Within DFT (LDA), the neutral Hᵢ defect in TiHf₆N₇ (R3̄) (28-atom cell, μi = μi(pure element)) (remark: doubtful: it includes the strain energy of another functional's geometry) is found to have a defect formation energy of 1.23 eV.
The neutral Al_Mo defect (next to 9 Al and 3 Co) in Al₉CoMo₂ (P1) (36-atom cell, μi = μi(pure element)) was studied in DFT-HSE06 (remark: doubtful: it includes the strain energy of another functional's geometry), where its defect formation energy equals -1.92 eV.